{"compound": "ordered GeS0.2Te0.8", "space_group": "R3m, No. 160", "method": "r²SCAN", "remark": "doubtful: two programs disagree under PBEsol", "volume [Å³ per atom]": 34.9}
{"compound": "Hg4PbSeTe4", "space_group": "R3m, No. 160", "system": "same cell size and shape as CdHg4SeTe4", "method": "M06-SX", "calculated band gap [eV]": 0.34}
{"compound": "MgHg3S3Se", "space_group": "R3m", "method": "PET-OMAD-S (machine-learned potential)", "bulk modulus [GPa]": 55}
{"compound": "Al3Ga3Sb4As2", "space_group": "P3m1, No. 156", "method": "GGA-PBEsol", "remark": "doubtful: the gap is so narrow that the bands may be inverted", "electron effective mass [electron masses]": 0.07}
{"compound": "ordered Mo0.75W0.25O3", "space_group": "P1, No. 1", "system": "biaxially strained by -1.5% in the (001) plane", "method": "HISS+SOC", "calculated band gap [eV]": 3.60}
{"compound": "Na2NiZnO4", "space_group": "P2/m", "system": "+1.2% uniaxial strain along [100]", "method": "HISS", "energy relative to the unstrained cell [meV/atom]": 0.995, "uniaxial stress, positive in tension [GPa]": 2.738}
{"compound": "AlBN2", "space_group": "P3m1, No. 156", "system": "biaxially strained by +1% in the (0001) plane", "method": "GGA-PBEsol", "energy relative to the unstrained cell [meV/atom]": 2.717, "mean in-plane stress, positive in tension [GPa]": 5.306}
{"compound": "Co6ZnGaPb4 intermetallic", "space_group": "P6/mmm, No. 191", "method": "PET-OMat-S (machine-learned potential)", "shear modulus (Hill average) [GPa]": 15.79, "Young's modulus (Hill average) [GPa]": 44.84, "elastic constant C11 [GPa]": 127.3, "elastic constant C12 [GPa]": 125.6, "elastic constant C13 [GPa]": 45.71, "elastic constant C33 [GPa]": 153.6}